RPBE ΔSCF on r2SCAN+rVV10 geometries run on Mo(110) with half a monolayer of O adsorbed at three-fold hollows in a (2×1) pattern, F atom (in F4Mo; bonded to Mo; one of 3 alike) of reacted MoF6 (split into F4Mo (on Mo and O) and 2 × F (on Mo)), coverage 0.89 per nm² (remark: not checked against measurements; other products may be lower) finished: F 1s core-level shift (CLS) from F bound to Mo in gas-phase MoF6 after conversion to the vacuum scale by adding the adsorbate-free surface's work function = -4.20 eV
r2SCAN run on amorphous ternary oxide containing gallium and zinc in a mole ratio of 1 to 1, O atom (bonded to 3 Ga; 3.28 Å from the defect) at an O vacancy (charge +2; the missing O was bonded to 1 Ga and 2 Zn; nearest metals Ga at 1.8 Å, Zn at 2.1 Å, Zn at 2.2 Å, Ga at 3.2 Å and Zn at 3.5 Å) (remark: such values missed their lab check; a learned potential made the glass) finished: ¹⁷O QCC (C_Q) = 4.18 MHz, EFG asymmetry parameter η = 0.66
r2SCAN run on interstitial N in a stack of amorphous SiO2 between W(110) electrodes with 1.8 more O per nm², 1.3 Å from the electrode's outer plane at interface 1, 8.8×10¹³ per cm² (remark: one site in one model; only its sign was checked against measurements) finished: ΔSBH for electrons (positive = increase in effective work function) = 0.15 eV
HSE06 run on gallium(III) nitride, vacancy–lithium complex (V_N–Li_Ga), net spin 0 μB at charge +1 and 1 μB at charge 0 (remark: one charge is never the lowest (negative U); such values missed their lab check) finished: Franck–Condon relaxation energy in charge state +1 after a vertical transition from charge state 0 = 0.94 eV, Huang–Rhys factor in charge state +1, starting from the geometry of charge state 0 = 42, 1D effective phonon energy ħΩ, charge +1, +1/0 CCD = 20 meV, Franck–Condon relaxation energy in charge state 0 after a vertical transition from charge state +1 = 1.05 eV, Huang–Rhys factor in charge state 0, starting from the geometry of charge state +1 = 42, 1D effective phonon energy ħΩ, charge 0, +1/0 CCD = 22 meV
PBEsol ΔSCF on r2SCAN+rVV10 geometries run on bare RuAl(110), C atom (bonded to H and 2 C, and to Ru of the surface; one of 2 alike) of intact adsorbed (benzene)(1,3-cyclohexadiene)ruthenium, coverage 1.00 per nm² (remark: not checked against measurements; partly dissociated, with a bond stretched by over 18%; at best metastable, as a reacted form is lower) finished: core-level C 1s binding-energy shift (relative to C bonded to H, 2 C and Ru in gaseous Ru(C6H6)(chd), 1.41, 1.42 and 2.24 Å from its heavy neighbours, after adding the adsorbate-free surface's work function) = -1.24 eV
DD-PBE0 run on interstitial fluorine in amorphous indium gallium oxide (In:Ga = 3:1), at a site where it rests at charge -1 as a fluoride ion, with F bonded to In at 2.25 Å, In at 2.36 Å, In at 2.37 Å, Fermi level at the conduction band minimum, against ½F2 (remark: a learned potential made the glass; not checked against measurements; one site in one model) finished: energy of formation for charge state -1 = -3.07 eV
ωB97X-D3(BJ) run on gaseous ZnMe(SiMe3), name: methyl(trimethylsilyl)zinc finished: Zn partial atomic charge (Hirshfeld) = 0.38 e, q_Hirshfeld(CH₃) = -0.26 e, Hirshfeld charge on the trimethylsilyl ligand = -0.13 e
r2SCAN run on amorphous phase of InGaZnO4 (270 K/ps quench), Ga atom (with a share of the trapped electrons; neighbours O at 1.89, 1.89 and 1.95 Å; nearest metal Zn at 2.53 Å; 1.45 Å from the defect) at an O vacancy (charge 0; the missing O was bonded to 1 In, 1 Ga and 2 Zn; nearest metals Ga at 1.5 Å, Zn at 1.8 Å, In at 2.3 Å, Zn at 2.6 Å and Ga at 3.4 Å) (remark: a learned potential made the glass; the structure isn't a minimum in HSE06; includes a lasting rearrangement of the glass) finished: ns(defect) − ns(no defect) within the same atom's sphere = 0.11
transition-state theory on r2SCAN+rVV10 run on bare ruthenium(0001), reaction HfCl4 → HfCl4* (between the inhibitors) at a full inhibitor layer of pivalic acid (bound by tBuCOOH → C5H9O2* + ½ H2; 3.8 per nm²), less one molecule per cell,, 1.57 nm² cell, gas at 10 Pa (remark: not checked against measurements; from a constrained structure, not a true saddle; other bonds change too; the inhibitors move aside, over an unknown barrier; the top may be a constrained point on the way into the layer; with estimated vibrations) finished: common logarithm of the net per-site reaction rate in s⁻¹ at 150 °C, competition from other reactions ignored = -0.5, common logarithm of the net per-site reaction rate in s⁻¹ at 250 °C, competition from other reactions ignored = -0.3, common logarithm of the net per-site reaction rate in s⁻¹ at 350 °C, competition from other reactions ignored = -0.2
HSE06 ΔSCF on r2SCAN+rVV10 geometries run on Si(100)(2×1) with 0.5 ML OH and 0.5 ML H paired on each dimer, with OH confined to one side of the row, F atom (bonded to 2 Si of the surface) of reacted NF3 (split into N (on Si) and 3 × F (on Si)), coverage 0.85 per nm² (remark: not checked against measurements; other products may be lower) finished: EB(F 1s) − EB(F 1s, F bonded to N in NF3 gas) = -3.11 eV
a collision-limit estimate on r2SCAN-D4//PBE0-D3(BJ) run on gas-phase reaction TaH4 → TaH3 + H (remark: not checked against measurements; spin-orbit coupling is treated only roughly) finished: log10 k∞ (s⁻¹), upper bound, 200 °C = -16.1, log10 k∞ (s⁻¹), upper bound, 300 °C = -10.4, log10 k∞ (s⁻¹), upper bound, 400 °C = -6.4
ωB97M-V/C-PCM//B3LYP-D4 with no outer waters and a literature proton hydration energy run on the aqueous half-reaction [CeF6]²⁻ + e⁻ ⇌ [CeF6]³⁻ (remark: the same calculation in ωB97M-V/SMD missed its lab check) finished: E⁰ vs. standard hydrogen electrode = -0.31 V
r2SCAN run on monoclinic ZrO2 [P21/c], Mg on Zr's site, charge -2 finished: 7th shortest Mg–O interatomic distance = 2.51 Å, Mg–O stretching force constant for the 7th nearest O atom = -1.7 eV/Å²
ωB97X-D3(BJ) run on gaseous CH2NHMe⁺, singlet, cation of: methylaminomethyl radical finished: Hirshfeld charge of the CH2 group = 0.46 e, Hirshfeld charge of the NH group = 0.24 e, Hirshfeld charge of the CH3 group = 0.31 e
transition-state theory on rev-vdW-DF2//r2SCAN+rVV10 run on amorphous HfO2 with 6.7×10¹⁴ OH/cm², reaction [C11H19O2]* + HfCl4 → Cl* + [C11H19O2]HfCl3* at a full inhibitor layer of 2,2,6,6-tetramethyl-3,5-heptanedione (enol) (bound by Hthd + OH* → C11H19O2* + H2O; 1.7 per nm²), 1.19 nm² cell, gas at 10 Pa (remark: not checked against measurements; an unconfirmed saddle; in the adsorbed product the ligand only bridges to the surface; one patch of a glass that a learned potential made; the product can fall back, so it assumes a further step that takes 1 s; with estimated vibrations) finished: common logarithm of the net per-site reaction rate in s⁻¹ at 150 °C, competition from other reactions ignored = -6.8, common logarithm of the net per-site reaction rate in s⁻¹ at 250 °C, competition from other reactions ignored = -8.1, common logarithm of the net per-site reaction rate in s⁻¹ at 350 °C, competition from other reactions ignored = -8.9
r2SCAN+rVV10 run on shorted thin-film capacitor of wurtzite-structured Al0.67Sc0.33N(0001) with Ti-terminated TiC(111) as top and bottom electrodes, 8 cation planes thick, ordered alloy with zigzag chains of the rarer cation, rock-salt TiC strained to fit the film, abrupt single-domain model, planes counted from the interface that the polarization points away from (remark: not checked against measurements; the electrode is strained by up to 7.1%) finished: LDOS at EF (cation plane 7) = 0.027 per eV per cation, LDOS at EF (cation plane 8) = 0.10 per eV per cation